Simulation summary

formula	system	functional	remark	effective coordination number of Nb	largest displacement of Nb from its ideal site [Å]	largest displacement of O from its ideal site [Å]
perovskite KNbO3	(001) film at -1% biaxial strain, space group Cm	r²SCAN+rVV10	not checked against measurements; functionals give different space groups	5.4	0.18	0.01